{"compound": "Rh2S3", "space_group": "Pbcn", "method": "DFT (r2SCAN)", "shear modulus [GPa]": 87, "Young's modulus [GPa]": 222}
{"compound": "NiTeO₃ (110) surface", "space_group": "Pnma, orthorhombic", "method": "DFT (r2SCAN)", "surface energy [J/m²]": 0.61}